According to HSE, monoclinic Ga2MgSe2Te2 (#5) has an E_form of -0.8 eV per atom.
According to r²SCAN, tetragonal Co3RuSc4 (#123) has an E_form of -0.4 eV per atom.
According to r²SCAN, cubic CoInSc2 (#225) has an E_form of -0.4 eV per atom.
According to r²SCAN, orthorhombic CoSn3Tc2 (#65) has an E_form of 0.1 eV per atom.
At the rev-vdW-DF2 level, rhombohedral AsCs2Li2 (#166) shows an E_form of -0.5 eV per atom.
At the r²SCAN level, Ba5Sb4 (Cmce) shows an E_form of -1.3 eV per atom.
According to r²SCAN, BaCuGa (P63/mmc) has an E_form of -0.2 eV per atom.
According to r²SCAN, monoclinic MoN4Sc3 (#13) has an E_form of -1.8 eV per atom.
According to r²SCAN+rVV10, Sr2PdHg (P21/m) has an E_form of -0.6 eV per atom.
At the DFT-LDA level, Bi2Te (P-3m1) shows an E_form of -0.1 eV per atom.
According to HSE06+D3, BeHCl (Cmc21) has an E_form of -0.8 eV per atom.
According to r²SCAN+U+rVV10, tetragonal CrNbO5 (#85) has an E_form of -2.3 eV per atom.
According to r²SCAN+rVV10, baddeleyite-type niobium oxynitride has an E_form of -2.1 eV per atom.
At the r²SCAN+rVV10 level, KTlSiSe3 (C2/m) shows an E_form of -0.8 eV per atom.
According to r²SCAN+rVV10, monoclinic K2S5Si2 (#15) has an E_form of -1.2 eV per atom.
At the r²SCAN level, orthorhombic Pd3Sn5Y2 (#36) shows an E_form of -0.7 eV per atom.
At the r²SCAN level, Mg6GaGe2 (Immm) shows an E_form of -0.3 eV per atom.
At the r²SCAN+rVV10 level, orthorhombic MgS3Zn2 (#36) shows an E_form of -1.2 eV per atom.
According to r²SCAN, orthorhombic Ca2Ga4La (#71) has an E_form of -0.7 eV per atom.
According to r²SCAN+U, CuZn2(AsO4)2 (P-1) has an E_form of -1.5 eV per atom.
At the HSE level, orthorhombic barium metaniobate (BaNb2O6) (#51) shows an E_form of -2.9 eV per atom.
At the r²SCAN+rVV10 level, CuAu-type BiNa shows an E_form of -0.4 eV per atom. In the lab, it shows a formation enthalpy of -15.6 kcal/mol (298 K).
At the r²SCAN+U level, rhombohedral Al3O6V (#146) shows an E_form of -3.1 eV per atom.
According to r²SCAN, monoclinic La3Mg7Tl4 (#12) has an E_form of -0.3 eV per atom.